Simulation summary

We ran rev-vdW-DF2 on a SnSSe (Se-Sn-S from the bottom) on SnS₂ bilayer with the SnS₂ layer on AbC and the SnSSe layer on BcA sites (registry given bottom first, anions in caps, strained to a shared lattice constant a) (remark: not checked against measurements; sensitive to the choice of valence shells) and found that its total energy relative to the AbC AbC-stacked bilayer is 19.99 meV per unit cell and its interlayer gap Δz between the interfacial atomic planes is 3.102 angstrom.

We ran LDA on a two-layer PtSSe on PtS₂ heterostructure in the AbC CaB stacking, with Se-Pt-S sequence from the bottom in the top layer (registry given bottom first, anions in caps, strained to a shared lattice constant a) (remark: not checked against measurements) and found that its total energy relative to the AbC AbC-stacked bilayer is 136.89 meV per unit cell, its interlayer gap Δz between the interfacial atomic planes is 3.629 angstrom and its electrostatic potential jump from the vacuum below to the vacuum above is -590.5 mV.